Computed values

1. OH-terminated amorphous HfO₂ (6.7 OH nm⁻²), reaction HfCl4 → HfCl3* + Cl* at a full inhibitor layer of ethanethiol (bound by EtSH + OH* → C2H5S* + H2O; 3.3 per nm²), 1.19 nm² periodic slab model: r2SCAN+rVV10 (remark: one patch of a glass that a learned potential made) reacting Hf-O distance at the transition state 2.14 Å, d_short(Cl-Hf) of the reacting pairs at the TS 2.53 Å, larger reactive Cl-Hf separation at the transition state 3.07 Å
2. amorphous SiO2 with 4.1 OH per nm², reaction [C2H3O2]* + Hf(NEtMe)4 → NEtMe* + [C2H3O2]Hf(NEtMe)3 (Hf(NEtMe)4 = tetrakis(ethylmethylamido)hafnium) at a full inhibitor layer of acetic acid (bound by AcOH + OH* → C2H3O2* + H2O; 3.4 per nm²), 1.45 nm² cell: r2SCAN+rVV10 (remark: an unconfirmed saddle; one patch of a glass that a learned potential made; the slab has a lower form) reacting Hf-O distance at the transition state 3.21 Å, reacting N-Si distance at the transition state 1.81 Å, reacting Hf-N distance at the transition state 2.67 Å, reacting O-Si distance at the transition state 2.19 Å
3. clean Ru(0001), reaction [C2H3O2]* + HfI4 → I* + [C2H3O2]HfI3* at a full inhibitor layer of acetic acid (bound by AcOH → C2H3O2* + ½ H2; 7.6 per nm²), 1.57 nm² periodic slab model: r2SCAN+rVV10 reacting Hf-O distance at the transition state 1.92 Å, reacting Hf-I distance at the transition state 3.35 Å, reacting I-Ru distance at the transition state 3.25 Å
4. bare Cu(111), reaction [C2H5O]* + Hf(MeCp)2Me(OMe) → Me* + [C2H5O]Hf(MeCp)2(OMe) (Hf(MeCp)2Me(OMe) = methoxo(methyl)bis(methylcyclopentadienyl)hafnium) at a full inhibitor layer of ethanol (bound by EtOH → C2H5O* + ½ H2; 4.7 per nm²), less one molecule per cell,, 1.48 nm² cell: r2SCAN+rVV10 (remark: an unconfirmed saddle) reacting Hf-O distance at the transition state 2.62 Å, reacting Hf-C distance at the transition state 2.36 Å, reacting C-Cu distance at the transition state 2.42 Å
5. clean W(110), reaction [CH3O3S]* + HfCl4 → Cl* + [CH3O3S]HfCl3* at a full inhibitor layer of methanesulfonic acid (bound by MeSO3H → CH3SO3* + ½ H2; 6.1 per nm²), 1.48 nm² periodic slab model: r2SCAN+rVV10 reacting Hf-O distance at the transition state 1.98 Å, reacting Hf-Cl distance at the transition state 3.17 Å, reacting Cl-W distance at the transition state 3.73 Å
6. amorphous Si₃N₄ film surface with NH₂ and NH site densities of 4.3 and 4.3 nm⁻², respectively, reaction [C5H7O2]* + Hf(OiPr)4 → OiPr* + [C5H7O2]Hf(OiPr)3 (Hf(OiPr)4 = tetraisopropoxohafnium) at a full inhibitor layer of acetylacetone (enol) (bound by Hacac + NH2* → C5H7O2* + NH3; 3.4 per nm²), less one molecule per cell,, 1.16 nm² periodic slab model: r2SCAN+rVV10 (remark: one patch of a glass that a learned potential made; the slab has a lower form) d_short(Hf-O) of the reacting pairs at the TS 2.13 Å, larger reactive Hf-O separation at the transition state 2.76 Å, d_short(O-Si) of the reacting pairs at the TS 1.85 Å, larger reactive O-Si separation at the transition state 2.34 Å
7. native copper oxide modeled as Cu₂O(100) with 5.6 bridging OH nm⁻², reaction HfCl4 → HfCl3* + Cl* at a full inhibitor layer of ethanol (bound by EtOH + OH* → C2H5O* + H2O; 5.6 per nm²), less one molecule per cell,, 1.43 nm² periodic slab model: r2SCAN+rVV10 reacting Hf-O distance at the transition state 2.11 Å, reacting Cl-Cu distance at the transition state 2.58 Å, reacting Hf-Cl distance at the transition state 2.47 Å, reacting O-Cu distance at the transition state 2.28 Å